DFT results

Zr$_3$Cu$_2$Zn intermetallic (Fd$\bar{3}$m), after r2SCAN structural relaxation by r2SCAN with spin–orbit coupling + Boltzmann transport with a constant mean free path (remark: not checked against measurements) -> Δρ$_⊥$/ρ$_0$ (orbital, averaged over three axes, Bλ = 100 T·nm) 5.5 %, Δρ$_⊥$/ρ$_0$ (orbital, averaged over three axes, Bλ = 1000 T·nm) 100 %, longitudinal orbital MR ratio [ρ(B) − ρ(0)]/ρ(0) at Bℓ = 100 T nm, three-axis mean 2.4 %, longitudinal orbital MR ratio [ρ(B) − ρ(0)]/ρ(0) at Bℓ = 1000 T nm, three-axis mean 24 %
clean (110) surface of molybdenum, C atom (bonded to 2 H and C, and to 2 Mo of the surface) of intact adsorbed C2H4, 0.89 nm⁻² coverage by r2SCAN+rVV10 (remark: at best metastable, as a reacted form is lower) -> C-H bond length (min) 1.09 Å, longest C–H bond length 1.12 Å, C–C bond length 1.50 Å, length of the shortest bond from carbon to surface molybdenum 2.18 Å, longest C–Mo(surf) bond length 2.47 Å, height z (z = 0 at the top heavy atom of the adsorbate-free surface) 1.9 Å
single O atom inserted into amorphous Ir$_{45}$Ta$_{55}$, most stable position in a single cell, tantalum neighbors at 2.00, 2.04, 2.06 and 2.10 Å by r2SCAN meta-GGA (remark: a learned potential made the glass) -> net Bader charge of the oxygen atom -1.30 e, partial atomic volume Ω_O (rough estimate) 9.9 Å^3, maximum host-atom displacement (Ir atom) 1.00 Å
SiH3(NiPr2) adsorbed on Si(100)-(2×1), with one F on each dimer atom, coverage 0.85 per nm², reacted: split into SiC6H16NF (with F from the surface, unbound) and H (on Si), 1 Si-H bond opened by HSE06-D3//r2SCAN+rVV10 (remark: not checked against measurements; other products may be lower) -> energy change on reactive adsorption of the gas-phase molecule (negative if exothermic) -1.28 eV
reaction Pt(acac)* → Pt(CH3C(O)CHC(CH2)O)* + H* on Si-terminated PtSi(011) (axes b < a < c), acac: acetylacetonate by harmonic transition-state theory on r2SCAN+rVV10//rev-vdW-DF2 (remark: the same calculation in rev-vdW-DF2 missed its lab check on barriers; the barrier may be too low, as DFT didn't follow the whole path) -> log10 of the rate constant of the forward reaction in s⁻¹ at 200 °C 2.8, log10 of the rate constant of the forward reaction in s⁻¹ at 300 °C 4.5, log10 of the rate constant of the forward reaction in s⁻¹ at 400 °C 5.7, log10 of the reverse rate constant in s⁻¹ at 300 °C, per site at unit coverages 1.6
free pair of neutral germanium and rhodium atoms, energetically lowest electronic state obtained by scalar-relativistic r2SCAN -> energy gap between the two lowest electronic configurations found at 1.1 Å 0.14 eV, energy gap between the two lowest electronic configurations found at 1.2 Å 0.62 eV, energy gap between the two lowest electronic configurations found at 1.3 Å 0.88 eV, energy gap between the two lowest electronic configurations found at 1.8 Å 0.96 eV, energy gap between the two lowest electronic configurations found at 2 Å 0.53 eV
the Σ43 (761)[-111] symmetric tilt grain boundary in fcc Cu by RPBE (remark: not checked against measurements) -> work of separation (W$_{sep}$) 2.13 J m-2
HF-mediated Ga–O bond scission in [Ga(OH)$_3$–OSi(OH)$_3$]⁻ (Ga silicate cluster model) in water, pathway with the entering group first bound to the metal, at 1 M etchant with 3 more explicit waters by LC-ωPBE-D3(BJ)/SMD//B3LYP-D4 (remark: this method missed its lab check; the metal has fewer neighbors than in many solids, so may react far more easily than its film; the metal may hold too few waters; ωB97M-V's barriers on metals are below measured ones; forms with a further bridge, which can be much lower, were left out) -> effective activation Gibbs energy at 25 °C (maximum rise above the lowest preceding minimum, reactants included) 57.0 kJ mol⁻¹, decadic logarithm of the Eyring–Polanyi rate per bond in s⁻¹ at 25 °C with etchant at 1 mol dm⁻³ 2.8
bare tungsten(110), reaction Hf(OtBu)4 → C16H35HfO4* + H* (by C-H scission; Hf(OtBu)4 = tetrakis(tert-butoxo)hafnium) at a full inhibitor layer of 3-hexyne (bound by hexyne → C6H9* + ½ H2; 3.4 per nm²), less one molecule per cell,, 1.48 nm² of surface per supercell by optB88-vdW//r2SCAN+rVV10 (remark: not checked against measurements; an unconfirmed saddle; its electronic state is in doubt) -> activation barrier from the adsorbed state 1.35 eV
the gas-phase reaction Ca(OtBu)2 → Ca(OH)(OtBu) + Me2C=CH2 by CCSD(T)//PBE0-D3(BJ) (remark: not checked against measurements) -> H$_{TS}$ − H$_{reactants}$ at 298 K, single step 263.7 kJ mol⁻¹
H$_3$O⁺-assisted hydrolysis of Ge(OH)$_2$F–OGe(OH)$_3$ (a cluster mimicking GeO$_2$) at the Ge–O bond in water, associative pathway, 3 additional explicit waters, etchant concentration 1 mol/L by LC-ωPBE-D3(BJ)/SMD//B3LYP-D4 (remark: this method missed its lab check; probably too high, as the hydronium must stay beside the bond) -> ΔG‡ of TS4 (Ge–O bond scission) measured from the separated reactants at 25 °C 53.7 kJ mol⁻¹, Gibbs free energy of the product complex relative to the separated reactants at 25 °C 39.0 kJ mol⁻¹
beta-Si3N4 (P63/m), B on Si's site next to C on N's site, charge 0, on the N site with 3 Si at 1.73 Å, atom: Si with 3 N at 1.72 to 1.74 Å and 1 C at 1.89 Å, 1.9 Å from the defect by PBEsol ΔSCF on r2SCAN geometries (remark: such values missed their lab check; the frozen core may make Si's shifts 10 to 20% too large) -> Si 2p BE shift vs. pristine crystal -0.31 eV
Ce-doped m-ZrO$_2$ (P21/c), 6.25 cat% Ce, epitaxially strained to the (111) plane of the polar phase at +3% biaxial strain, in its own lowest-energy orientation, single Zr$_{30}$Ce$_2$O$_{64}$ SQS by r2SCAN+rVV10 (remark: not checked against measurements) -> calculated band-gap energy (counting any defect levels) 2.6 eV
gas-phase reaction MoO(NMe2)4 → Mo(O)H(NMe2)3 + MeN=CH2 by ωB97M-V//PBE0-D3(BJ) (remark: not checked against measurements) -> 298 K reaction enthalpy 89.5 kJ mol⁻¹, reaction Gibbs free energy at 298 K and 1 bar 36 kJ mol⁻¹, reaction Gibbs free energy at 500 K and 1 bar 0.0 kJ mol⁻¹, reaction Gibbs free energy at 700 K and 1 bar -36 kJ mol⁻¹
exchange reaction MoBr$_4$(g) + Si$_2$H$_6$(g) → MoHBr$_3$(g) + SiH$_3$SiH$_2$Br(g) by transition-state theory with Eckart tunneling on r2SCAN-D4//ωB97X-D3(BJ) (remark: not checked against measurements) -> log₁₀[k$_∞$(100 °C)/(cm³ molec⁻¹ s⁻¹)] -27.3, log₁₀[k$_∞$(200 °C)/(cm³ molec⁻¹ s⁻¹)] -24.4, log₁₀[k$_∞$(300 °C)/(cm³ molec⁻¹ s⁻¹)] -22.5, log₁₀[k$_∞$(400 °C)/(cm³ molec⁻¹ s⁻¹)] -21.2
clean (111) surface of iridium, surface Ir atom (bonded to H and 9 Ir; level with the adsorbate-free surface's top heavy atom; one of 4 alike) beside reacted GeH4 (split into GeH (on Ir) and 3 × H (on Ir)), 0.98 nm⁻² coverage by PBEsol ΔSCF on r2SCAN+rVV10 geometries (remark: its lab check passed, but had no case like this; other products may be lower) -> Ir 4f7/2 core-level binding energy relative to E$_F$ (calibrated against one experimental peak) 60.37 eV, Ir 4f7/2 CLS relative to the substrate component -0.43 eV
HN(CH3)2 adsorbed on Si-terminated C54-TiSi2(111) by r2SCAN+rVV10//rev-vdW-DF2 (remark: the same calculation in rev-vdW-DF2 missed its lab check on binding energies) -> harmonic free energy of adsorption at 10 Pa and 200 °C 0.25 eV, harmonic free energy of adsorption at 10 Pa and 300 °C 0.49 eV, harmonic free energy of adsorption at 10 Pa and 400 °C 0.74 eV
reaction Ru(PhEt)(chd)* → Ru(cyclo[C(CHCH3)CHCHCHCHCH])(chd)* + H* on Ru(0001) precovered with 5.0 O per nm², 1.59 nm² cell, PhEt: ethylbenzene, chd: 1,3-cyclohexadiene by RPBE//rev-vdW-DF2 (remark: the reactant is unbound in this method, so this means little) -> E$_a$ from the adsorbed reactant 0.59 eV
an interstitial O2 molecule in amorphous In-Ga-Zn oxide (In:Ga:Zn = 3:2:1), at a site beside a void where it rests at charge 0 as a triplet O2 molecule, with O bonded to no metal, and O bonded to In at 2.58 Å by HSE06 hybrid DFT (remark: a learned potential made the glass; not checked against measurements, and a related check on crystals missed; one site in one model) -> E$_{CBM}$ - E(-2/0) 0.47 eV, E$_{CBM}$ - E(-1/0) 0.64 eV, E$_{CBM}$ - E(-2/-1) 0.29 eV
ZrO$_2$ in the tetragonal P42/nmc structure with Y replacing 6.25% of the cations, charge-balanced by vacancies on 1.56% of the O sites, fully relaxed, single Zr$_{30}$Y$_2$O$_{63}$ SQS by DFT (PBEsol) -> shortest axis of the pseudocubic unit cell 5.084 Å, intermediate pseudocubic lattice constant 5.090 Å, long-axis lattice parameter of the pseudocubic cell 5.158 Å
transition state in the aqueous cleavage of the Ge-H bond of GeH(GeH3)2-H (a cluster model of germanium) by HF2⁻, no further explicit waters, etchant at 1 mol/L, direct path with no adduct; at this point: Ge-F forms, Ge-H breaks and H transfer by ωB97M-V/SMD//B3LYP-D4 -> bond order (Wiberg) of the Ge–H linkage to the departing fragment 0.27, net atomic charge of the germanium centre from intrinsic atomic orbitals 0.51 e, charge of the departing H atom in the intrinsic atomic orbital basis -0.27 e, Wiberg index for the partially formed Ge-F bond 0.42
Si$_2$Cl$_6$(a) → SiCl$_2$SiCl$_3$(a) + Cl(a) on the Si-terminated (111) face of NiSi$_2$ by harmonic transition-state theory on rev-vdW-DF2 (remark: this method missed its lab check on barriers) -> log10 of the rate constant of the forward reaction in s⁻¹ at 200 °C 5.7, log10 of the rate constant of the forward reaction in s⁻¹ at 300 °C 6.9, log10 of the rate constant of the forward reaction in s⁻¹ at 400 °C 7.7, log10 of the reverse rate constant in s⁻¹ at 300 °C, per site at unit coverages -2.7, log10 of the reactive sticking probability at 300 °C -6.3
Cu$_2$O(100) with a bridging OH density of 5.6 nm⁻², as a model of the native oxide on Cu, reaction O-H* + Ru(PhEt)(Et-chd) → O-Ru(PhEt)(Et-chd·H)* (Ru(PhEt)(Et-chd) = (1-ethyl-1,4-cyclohexadiene)(ethylbenzene)ruthenium), 1.43 nm² supercell, gas pressure 10 Pa by transition-state theory on optB88-vdW//r2SCAN+rVV10 (remark: r2SCAN+rVV10 missed its lab check on sticking probabilities; a lower path may exist; crowded by its periodic images) -> Arrhenius activation energy at 250 °C, relative to the adsorbed state 1.55 eV, log10 of the first-order rate constant for reaction of the adsorbed species, in s⁻¹, at 250 °C -2.3, log10 of forward reaction events per site per second at 250 °C, disregarding the reverse reaction -6.0
solid Al(C12H28NSi2)2(Me) (C12H28NSi2 has SMILES CC(C)(C)C(=C[Si](C)(C)C)[N-][Si](C)(C)C), molecular solid, P21/c, 4 f.u. per primitive cell by rev-vdW-DF2 -> dens. 1.054 g/cm^3, lattice parameter along the unique axis 20.083 Å
chlorine substituting for oxygen in amorphous indium zinc oxide with In:Zn = 1:2, relative to half a molecule each of Cl$_2$ and O$_2$, electron chemical potential at the CBM, O site with original nearest neighbours Zn at 1.87, 1.89 Å and In at 2.13 Å by r2SCAN meta-GGA (remark: a learned potential made the glass; not checked against measurements; one site in one model; in a larger cell the conduction band may take its electrons; includes a lasting rearrangement of the glass) -> formation energy at charge -1 2.71 eV
InGaZnO4 (P2/m), Se on O's site, with its cations ordered, on the O site with 1 Ga + 3 In neighbours at a mean 2.15 Å, net spin 0 μB at charge +6 and 1 μB at charge +5, in a metastable form at charge +6 by HSE06 hybrid DFT (remark: it has rearranged away from the named sites; the same atoms are lower as another defect; a lower electronic state was found; one charge is never the lowest (negative U); an unsure charge correction; such values missed their lab check) -> reorganisation energy λ for q = +6, starting at the q = +5 equilibrium geometry 2.54 eV
gas-phase reaction Ru(chd)(CO)2 + Si(NH2)(OSiH3)3 → RuH(NHSi(OSiH3)3)(chd)(CO)2, second reactant: a molecular model of an amino group on oxide; surface modeled: silicon oxynitride; chd: 1,3-cyclohexadiene by transition-state theory with Eckart tunneling on ωB97M-V//ωB97X-D3(BJ) (remark: not checked against measurements; the pair has a much lower bound form, so the molecule may stay on the site instead) -> log₁₀[k$_∞$(100 °C)/(cm³ molec⁻¹ s⁻¹)] -25.2, log₁₀[k$_∞$(200 °C)/(cm³ molec⁻¹ s⁻¹)] -23.7, log₁₀[k$_∞$(300 °C)/(cm³ molec⁻¹ s⁻¹)] -22.7, log₁₀[k$_∞$(400 °C)/(cm³ molec⁻¹ s⁻¹)] -21.9
WC (P-6m2), free-standing 0.71 nm thick (0001) film, 5 atomic layers, both faces W-terminated by PBEsol + non-self-consistent spin-orbit coupling on rescaled r2SCAN geometries -> density of states at the Fermi level 0.351 states/(eV atom)
SiO dissociation step on Ni/Si-terminated NiSi(111) (SiO(a) → O(a) + Si(a)) by harmonic transition-state theory on rev-vdW-DF2 (remark: this method missed its lab check on barriers) -> log10 of the rate constant of the forward reaction in s⁻¹ at 200 °C 2.2, log10 of the rate constant of the forward reaction in s⁻¹ at 300 °C 4.2, log10 of the rate constant of the forward reaction in s⁻¹ at 400 °C 5.6, log10 of the reverse rate constant in s⁻¹ at 300 °C, per site at unit coverages 2.4, log10 of the reactive sticking probability at 300 °C 0.0
the aqueous cleavage of the Si-F bond of Si(OH)F2-F by OH⁻, 3 further explicit waters, etchant at 1 mol/L, associative path by ωB97M-V/SMD//B3LYP-D4 (remark: this method missed its lab check) -> effective activation Gibbs energy at 25 °C (maximum rise above the lowest preceding minimum, reactants included) 50.0 kJ mol⁻¹, decadic logarithm of the Eyring–Polanyi rate per bond in s⁻¹ at 25 °C with etchant at 1 mol dm⁻³ 4.0
(111) face of TiN with a full O adlayer, one-third H-capped, occupying the positions of the missing next N layer, F atom (in HF, which has no bond to the surface; bonded to H; donating an H bond to O) of reacted ClF3 (split into Cl (on Ti), 2 × F (on Ti) and HF (with H from the slab, with no bond to the surface)), 1.08 nm⁻² coverage by PBEsol ΔSCF on r2SCAN+rVV10 geometries (remark: not checked against measurements; an idealized termination; other products may be lower) -> shift in fluorine 1s binding energy, referred to the vacuum level by adding the adsorbate-free surface's work function, from the average for nonequivalent Cl-bonded F atoms in ClF$_3$ vapor -4.19 eV
reaction of adsorbed Si$_2$H$_6$ with adsorbed I to give adsorbed SiH$_3$SiH$_2$ and HI on the Si-terminated hexagonal MoSi$_2$(10$\bar{1}$1) surface by harmonic transition-state theory on r2SCAN+rVV10//rev-vdW-DF2 (remark: the same calculation in rev-vdW-DF2 missed its lab check on barriers; the surface itself rearranges) -> log10 of the forward rate constant in s⁻¹ at 200 °C, per site at unit coverages -3.2, log10 of the forward rate constant in s⁻¹ at 300 °C, per site at unit coverages -0.6, log10 of the forward rate constant in s⁻¹ at 400 °C, per site at unit coverages 1.2